Calculations on a free-standing 0.41 nm thick (112) film of Pt2Si [I4/mmm] (2 atomic layers) with RPBE on rescaled r2SCAN geometries (remark: this method missed its lab check on elements' work functions) yield a work function Φ of 5.24 eV. With ωB97M-V//r2SCAN+rVV10, we obtain for the reaction O-Sb(OEt)2* + H2O + H2O → O-Sb(OH)(OEt)* + EtOH + H2O (co-reactant's ligand exchange; following O-H* + Sb(OEt)3 → O-Sb(OEt)2* + EtOH; the grafted Sb is bonded to one O of the surface) on α-cristobalite SiO$_{2}$(101) surface with a single-silanol density of 4.9 nm⁻² (slab model with a 1.63 nm² lateral cell) (remark: not checked against measurements) a coadsorption energy of the two molecules prior to reaction (negative when bound) of -1.24 eV, an E(separated products) − E(separated reactants) of 0.28 eV, an energy of the separated products relative to the separated reactants, at the best site found of 0.15 eV, a ΔE$_{rxn}$ from the separated reactants to the adsorbed products, prior to desorption of -0.52 eV and an energy required to desorb both gaseous products of 0.80 eV. With spin-polarized r2SCAN+rVV10 on geometries relaxed without spin, we obtain for WZ Al$_{0.86}$Sc$_{0.14}$N(0001) between N-terminated WN(0001) plates with no voltage across them (8 cation monolayers, alloy ordered with zigzag chains of the minor cation, misfit taken up by straining the NiAs-type WN, atomically abrupt interfaces, no domain walls) (remark: the same calculation in HSE06 missed its lab check; an electrode reconstructed) an n-type SBH (polarization away from the interface) of 3.12 eV, a Schottky barrier for electrons Φ$_{Bn}$ (P toward the contact) of 3.39 eV, a Φ$_{p}$ (P pointing away from the interface) of 0.81 eV and a depth of the valence-band maximum below the electrode Fermi level (P toward the interface) of 0.53 eV. Calculations on (CH3)3CNH2 adsorbed on Rh(111) precovered with 1.3 hfac per nm² (1.57 nm² cell, hfac: hexafluoroacetylacetonate) with r2SCAN+rVV10//rev-vdW-DF2 (remark: the same calculation in rev-vdW-DF2 missed its lab check on clean surfaces; the slab's lower magnetic state isn't used) yield an energy of adsorption (negative = exothermic) of -2.12 eV. With r2SCAN, we obtain for a Zn atom (bonded to 4 O at 1.90 to 2.11 Å) in In-Zn-O in the amorphous phase (In:Zn at. ratio 1:2) (quenched structure 7, no defects) (remark: such values missed their lab check; a learned potential made the glass) a ⁶⁷Zn quadrupole coupling constant (C_Q) of 27.0 MHz and an asymmetry parameter of the nuclear quadrupole interaction of 0.77. Calculations on one Se atom on free-standing graphene with a four-atom hole (one C and its three neighbours) with HSE06-D3(BJ) on r2SCAN+rVV10 geometries (remark: barely checked against measurements; a lower site may be missing) yield an E$_{ads}$ at the preferred site (vs. isolated atom, > 0 if bound) of 3.88 eV. Calculations on Ni on Ti's site in tetragonal PbTiO3 [P4mm] (in the growth that favours it most, with chemical potentials relative to the elements of -1.31 eV for Ni and -8.05 eV for Ti) with r2SCAN with HSE06 band edges (remark: the defect may not keep this charge in a larger cell; not checked against measurements) yield a defect formation energy ΔH$_{D}$,q (q = +4, E$_{F}$ = E$_{V}$) of 2.15 eV, a defect formation energy ΔH$_{D}$,q (q = +3, E$_{F}$ = E$_{V}$) of 1.99 eV and a defect formation energy ΔH$_{D}$,q (q = +2, E$_{F}$ = E$_{V}$) of 1.95 eV. Calculations on Al(Me-amd) adsorbed on Al/Ru-terminated RuAl(110) (Me-amd: N,N'-dimethylacetamidinate) with rev-vdW-DF2 (remark: this method missed its lab check) yield a formation energy relative to Al(s), CH$_{4}$(g), NH$_{3}$(g) and H$_{2}$(g) of 1.69 eV. With RPBE on r2SCAN geometries, we obtain for Be diffusing by the vacancy mechanism in Ta$_{2}$N [P-31m] (substitutional on the Ta site, paired with V_Ta) (remark: not checked against measurements) a binding energy of the solute–vacancy pair (positive values mean binding) of 0.35 eV. Calculations on an O atom (bonded to 2 Ga and 1 Zn; 2.86 Å from the defect) at an O vacancy with one H 2.9 Å away (charge -1; as H on metal; the missing O was bonded to 3 Ga; the metals nearest to the vacant site are Ga at 1.6 Å, Ga at 1.6 Å, Ga at 2.1 Å, Ga at 3.4 Å and Ga at 3.4 Å) in Ga-Zn-O in the amorphous phase (Ga:Zn at. ratio 5:1) with r2SCAN (remark: such values missed their lab check; a learned potential made the glass; metals trap two of the electrons) yield a ¹⁷O quadrupolar coupling constant C_Q of 5.59 MHz and an asymmetry parameter of the nuclear quadrupole interaction of 0.39. With r2SCAN+rVV10//rev-vdW-DF2, we obtain for HCl* dissociation to Cl* + H* on Si-terminated tetragonal WSi$_{2}$(112) at a preadsorbed Cl density of 8.0 nm⁻² (slab area 1.24 × 10⁻¹⁴ cm² per cell) (remark: the same calculation in rev-vdW-DF2 missed its lab check on clean surfaces' barriers; the layer has a lower arrangement that the search missed; the surface itself rearranges; counts from the reactant's rearranged layer; may include a further rebuilding of the surface) an E$_{TS}$ − E(gas-phase reactant) of 0.36 eV and a TS energy shift, covered minus clean surface, gas-referenced of 0.43 eV. Calculations on the reaction Al(CH$_{3}$CH(CH$_{2}$)CH$_{3}$)(Cp)* → Al(CH$_{3}$CH(CH$_{2}$)CH$_{3}$)* + (Cp)* on Al-terminated Ni$_{2}$Al$_{3}$(10-11) with harmonic transition-state theory on RPBE//rev-vdW-DF2 (remark: no saddle, as the path falls straight to the products) yield a log10 of the rate constant of the forward reaction in s⁻¹ at 200 °C of 12.7, a log10 of the rate constant of the forward reaction in s⁻¹ at 300 °C of 12.9, a log10 of the rate constant of the forward reaction in s⁻¹ at 400 °C of 13.0 and a base-10 logarithm of the per-site reverse rate constant in s⁻¹ at 300 °C and unit coverages of 2.8. With r2SCAN + T-matrix and Boltzmann transport, we obtain for a Sn substitutional on Te in sphalerite ZnTe (-2 charge state, 1 × 10²⁰ defects per cm³, at 300 K within the relaxation time approximation, excluding scattering by free carriers) (remark: this method missed its lab check on dopants that give free carriers; the defect's scattering is probably a little low; the change in the bonds probably reaches beyond the atoms calculated) a phonon frequency at 50% thermal conductivity accumulation of 0.91 THz and a phonon mean free path at 50% cumulative thermal conductivity of 420 nm. Calculations on an In dangling bond (backed by two P and one O) near the interface of Al2O3 on In-terminated InP(001) (0.5 Å into the InP from interface 1, the upper cation-terminated (001) face of InP against Al2O3, total charge -1, reaction: In-H + H in a bond of the channel → bare In + H2) with HISS + transition-state theory with a kT/h prefactor (remark: one path at one site in one model; the bonds that change differ from those named; not checked against measurements) yield a log10 of the zero-point-energy-corrected forward reaction frequency in Hz (s⁻¹) at 125 °C of -0.6, a log10 of the zero-point-energy-corrected forward reaction frequency in Hz (s⁻¹) at 400 °C of 5.2, a decadic logarithm of the ZPVE-corrected rate constant of the reverse reaction in s⁻¹ at 125 °C of -6.9 and a decadic logarithm of the ZPVE-corrected rate constant of the reverse reaction in s⁻¹ at 400 °C of 1.4. Calculations on an Al vacancy close to the Si$_{3}$N$_{4}$/Al$_{0.25}$Ga$_{0.75}$N interface for the two polar orientations of Al$_{0.25}$Ga$_{0.75}$N (3.9 Å into the Al$_{0.25}$Ga$_{0.75}$N from interface 2 (N-face (000-1) Al$_{0.25}$Ga$_{0.75}$N against Si$_{3}$N$_{4}$), site bonded to 4 N) with HSE06 (remark: one site in one model) yield a net spin magnetic moment in charge state -1 of 2 μ_B, a smallest N-N interatomic distance across the vacant site (charge state -1) of 3.49 angstrom and a Hirshfeld spin moment of the N atom carrying the most spin, charge state -1 of 0.74 μ_B. With r2SCAN on HSE06 geometries, we obtain for a Sn substitutional on In adjacent to a P-site vacancy in zinc-blende InP [F-43m] (charge +1, spin 1/2, about Cs symmetry, nucleus: Sn with 3 P at 2.61 Å, part of the defect, 3.85 Å from the atom with the most spin) (remark: this charge is never the stable one) an atomic spin population (Voronoi partitioning) of 0.107 electrons. With r2SCAN ΔSCF on r2SCAN+rVV10 geometries, we obtain for a surface Ti atom (bonded to 5 O, and to Cl of the adsorbate; 1.3 Å below the adsorbate-free surface's top heavy atom; one of 3 alike) beside the adsorbed product of the step TiCl4 → TiCl3* + Cl* on bare TiO$_{2}$ rutile (110) surface (surface concentration Γ = 0.87 nm⁻²) (remark: its lab check passed, but had no case like this; the product may have lower forms; less sure, as electrons probably drifted into a level that the hole pulls down; less sure for a transition metal in a compound) a Ti 2p3/2 BE shift from the substrate signal of 0.14 eV and a Ti 2p3/2 XPS shift due to final-state effects, measured from the substrate's own peak of -0.06 eV. With LAK on r2SCAN geometries, we obtain for hexagonal SiC (4H, P6₃mc) containing 7.6×10²⁰ Mg atoms/cm³ in place of 1.56% of the Si atoms (neutral dopants periodically arranged on quasi-cubic sites (4 C neighbors, symmetry 3m), undoped lattice constants from r2SCAN, SOC omitted) (remark: not checked against measurements; another form is close in energy, and other methods may prefer it; the valence band edge is ill-defined) a change in energy with doping of the lowest level split from the top of the valence band, for minority spin of -0.083 eV, a spectral weight of the lowest-energy component of the split valence band maximum in the minority-spin channel of 77 %, an energy shift on doping of the second-lowest component of the split valence band maximum in the minority-spin channel of 0.535 eV and a spectral weight of the 2nd-lowest sublevel of the split VB edge for minority spin of 22 %. Calculations on the reaction Al(N(CH3)2)* + H* → Al* + HN(CH3)2* on Al-terminated D023-ZrAl3(110) with r2SCAN+rVV10//rev-vdW-DF2 (remark: the same calculation in rev-vdW-DF2 missed its lab check; the saddle is only one stage's, and another may be higher; DFT didn't follow the whole path) yield an activation energy relative to the separately adsorbed reactants of 1.78 eV. Calculations on the gas-phase protolysis SiHF(CH3)2 + HF → SiHF2CH3 + CH4 with PW6B95-D3(BJ)//ωB97X-D3(BJ) yield an enthalpy of reaction at 298 K of -154.0 kJ/mol. Calculations on a Zn atom (bonded to 4 O; 3.10 Å from the defect) at an O vacancy (charge 0; the missing O was bonded to 2 In and 2 Zn; nearest metals In at 1.3 Å, Zn at 2.1 Å, In at 2.4 Å, Zn at 3.1 Å and Zn at 3.1 Å) in non-crystalline In–Ga–Zn oxide with [In]:[Ga]:[Zn] = 2:1:3 with r2SCAN (remark: such values missed their lab check; a learned potential made the glass) yield a ⁶⁷Zn quadrupole coupling constant (C_Q) of 15.5 MHz and an asymmetry parameter of the nuclear quadrupole interaction of 0.32. Calculations on an ordered monolayer of the phosphonic acid C11H23O3P (R-PO(OH)2 → RPO3H* + ½ H2, R = undec-10-enyl) on pristine W(110) (packing density 3.54 molecules/nm², 1 per supercell) with rev-vdW-DF2 (remark: this kind of calculation missed its lab check; such changes were mostly too negative) yield a work function change upon coating of -1.99 eV. Calculations on a C substitutional on Al adjacent to an Al-site vacancy in corundum (Al$_{2}$O$_{3}$) (ground-state configuration in each charge state) with HSE06 (remark: not checked against measurements) yield a change in defect formation energy at -1.5% volumetric strain under hydrostatic deformation, charge state -2, Fermi level at the VBM of 135 meV, a change in defect formation energy at +1.5% volumetric strain under hydrostatic deformation, charge state -2, Fermi level at the VBM of -162 meV, a change in defect formation energy at -2% biaxial strain in the (001) plane for charge state -2, with the Fermi level at the VBM of -207 meV, a change in defect formation energy at +2% biaxial strain in the (001) plane for charge state -2, with the Fermi level at the VBM of -418 meV, a ΔE$_{form}$ (-1% strain, uniaxial stress ∥ [100], q = -2, E$_{F}$ at VBM, most stable orientation) of -29 meV and a ΔE$_{form}$ (+1% strain, uniaxial stress ∥ [100], q = -2, E$_{F}$ at VBM, most stable orientation) of -66 meV. With HSE06, we obtain for Hf on In's site in InAl3P4 [P-43m] (an ordered alloy) a nearest-neighbour Hf–P distance, charge state +1 of 2.50 angstrom, a distance of the Hf atom from the lattice site, charge +1 of 0.02 angstrom, a nearest-neighbour Hf–P distance, charge state 0 of 2.51 angstrom and a distance of the Hf atom from the lattice site, charge 0 of 0.01 angstrom.